* (110)-oriented monoclinic ScCuSe2 surface in C2/m, 11.1 Å film: BEEF-vdW electron affinity 4.34 eV
* (100)-oriented tetragonal Cu2CdGeSe4 surface, 14.3 Å film: r2SCAN meta-GGA electron affinity 4.99 eV